First-principles data

LiSeSbS [Pm], shear strain of +4.5% between the [001] and [010] directions by PBEsol => mean distance to the nearest neighbour 2.539 Å, shortest distance from Sb to its first shell of neighbours 2.387 Å, longest distance from Sb to its first shell of neighbours 2.387 Å
CaLaAuNi [Amm2] by r2SCAN+rVV10 => density of states within about 0.2 eV of the Fermi level 0.691 states/eV per atom, mean Fermi velocity 3.917 10⁵ m/s
Mg7ZnGe4 [P-43m] by HSE06 (remark: doubtful: the cell and its end members may not have kept one structure) => energy of mixing from Mg2Ge and Zn2Ge in the Fm-3m structure 5.939 meV/atom
ordered Hf0.5Zr0.5GeO4 [I-4m2] by r2SCAN => energy of formation -2.80 eV per atom
K2CaMgAs2 [P-4m2] by HISS => calculated smallest direct gap 2.253 eV, shear modulus (Hill average) 16.24 GPa, Young's modulus (Hill average) 40.65 GPa, elastic constant C11 58.19 GPa, elastic constant C12 9.94 GPa, elastic constant C13 16.42 GPa
VW [Amm2] by r2SCAN => volume 14.6 Å³ per atom
RuCuGa2 [P4/mmm] by PET-OMAD-S (machine-learned potential) => elastic constant C11 238.7 GPa, elastic constant C12 87.06 GPa, elastic constant C13 143.1 GPa, elastic constant C33 220.9 GPa, elastic constant C44 91.63 GPa
Sc3GeSe2 [Immm], -3% uniaxial strain along [100] by HSE12 => lowest optical phonon at the zone centre (negative if imaginary) 109.8 cm⁻¹